1. YB4 (P4/mbm): r2SCAN meta-GGA formation energy -0.66 eV per atom [experimental value: formation enthalpy -261.7 kJ/mol (UB4 type, 298 K, reaction calorimetry with Pt)]
2. RbHf6N7 (P3m1): r2SCAN meta-GGA formation energy -1.75 eV per atom
3. cubic ordered Mg0.25Zn0.75S (P-43m, cubic): r2SCAN+rVV10 formation energy -1.13 eV per atom
4. trigonal Cl2 Ge1 (P-3m1, trigonal): r2SCAN+rVV10 formation energy -0.87 eV per atom
5. monoclinic O13 Sr2 Ti6 (C2/m, monoclinic): r2SCAN+U formation energy -3.33 eV per atom
6. monoclinic Co1 Fe1 Sn2 (P2/m, monoclinic): r2SCAN meta-GGA formation energy 0.07 eV per atom
7. Th (Fm-3m): r2SCAN meta-GGA formation energy 0.00 eV per atom
8. tetragonal Ge2 Si13 Ti33 (I422, tetragonal): r2SCAN meta-GGA formation energy -0.63 eV per atom
9. orthorhombic Al1 Mn1 Zr1 (Cmcm, orthorhombic): r2SCAN meta-GGA formation energy -0.42 eV per atom
10. orthorhombic Co1 Cs1 Ga1 O6 Ru1 (C222_1, orthorhombic): r2SCAN+rVV10 formation energy -1.55 eV per atom
11. rhombohedral Ra5 Sb4 Te3 (R-3m, rhombohedral): r2SCAN+rVV10 formation energy -1.35 eV per atom
12. (H3O)6Sn2SbCl18·24H2O (P-1): r2SCAN+rVV10 formation energy -1.08 eV per atom
13. ZrNi4Sn (F-43m): r2SCAN meta-GGA formation energy -0.36 eV per atom
14. tetragonal N2 Sr1 Ti1 (P4/nmm, tetragonal): r2SCAN meta-GGA formation energy -1.61 eV per atom
15. HgCd3In8Se16 (P-4m2): r2SCAN+rVV10 formation energy -0.68 eV per atom
16. graphitic ZnO: HSEsol formation energy -1.54 eV per atom [experimental value: ZnO (P63mc): formation enthalpy -83.17 kcal/mol (powder, 298 K, inactive, BET 0.5 m2/g)]
17. KCuIn2S4 (R3m): r2SCAN+rVV10 formation energy -0.84 eV per atom
18. Ag14ZnSn (Amm2): r2SCAN meta-GGA formation energy 0.02 eV per atom
19. BiMgTaO6 (P42nm): r2SCAN+rVV10 formation energy -2.30 eV per atom
20. trigonal Cr21 K1 S36 (P-3m1, trigonal): r2SCAN meta-GGA formation energy -0.92 eV per atom
21. monoclinic Be2 Mg1 O8 P2 (P2_1/c, monoclinic): r2SCAN meta-GGA formation energy -2.73 eV per atom
22. tetragonal Co1 Cu1 Mg2 Sb2 (P-4m2, tetragonal): r2SCAN+rVV10 formation energy -0.23 eV per atom
23. monoclinic Cu3 Ga2 Ir1 O6 (C2/m, monoclinic): r2SCAN meta-GGA formation energy -1.21 eV per atom
24. orthorhombic Co15 Ge16 Nb16 (Pmm2, orthorhombic): r2SCAN meta-GGA formation energy -0.48 eV per atom
25. Ba10(O2)(PO4)6 (P-1): PBE0 formation energy -2.96 eV per atom
26. rhombohedral Ir3 Ru1 (R-3m, rhombohedral): r2SCAN meta-GGA formation energy -0.02 eV per atom
27. orthorhombic I6 Na2 Pa1 (Pnnm, orthorhombic): r2SCAN+rVV10 formation energy -1.28 eV per atom
28. orthorhombic Pb1 Ti1 Tl1 (Fddd, orthorhombic): r2SCAN meta-GGA formation energy -0.01 eV per atom
29. Mg3Ga3N5 (P2/m): HSE06 hybrid DFT formation energy -0.62 eV per atom
30. tetragonal Fe1 Ge2 Ni1 O12 Sr4 (P4/mmm, tetragonal): r2SCAN meta-GGA formation energy -2.24 eV per atom
31. hexagonal Nb3 O6 Sc1 (P6_3/mcm, hexagonal): DFT (PBEsol) formation energy -2.82 eV per atom
32. triclinic Bi4 La2 O9 (P1, triclinic): r2SCAN meta-GGA formation energy -2.10 eV per atom